DFT results

The (11-20) surface of Si5CGe4 [R3m] (3.8 Å film) was studied in DFT (PBEsol), where its ionization energy equals 5.07 eV.
Within DFT (PBEsol), a two-dimensional (2D) nanosheet of ordered W$_{0.5}$Mo$_{0.5}$TeS is found to have an ionization energy of 5.00 eV.
B1 aluminum nitride(110) surface (22.9 Å film) was studied in PBE0@PBE, where its ionization energy equals 5.88 eV. Measurements on AlN (P63mc) find an ionisation energy of 9.5 eV (air-exposed epitaxial film, unchanged after sputter and anneal, synchrotron ARUPS).
ordered Cd$_{0.5}$Zn$_{0.5}$Se(11$\bar{2}$0) surface [#160] (4.2 Å film) was studied in rSCAN, where its ionization energy equals 6.14 eV.